1. orthorhombic Cd3HgSe2S2 in Amm2: vdW-DF3-opt1 (remark: doubtful: it includes the strain energy of another functional's geometry) energy of mixing from Cd3HgS4 and Cd3HgSe4 in the Amm2 structure 4.608 meV/atom
2. orthorhombic Cd3HgSeS3 in Amm2: vdW-DF3-opt1 (remark: doubtful: it includes the strain energy of another functional's geometry) energy of mixing from Cd3HgS4 and Cd3HgSe4 in the Amm2 structure 1.503 meV/atom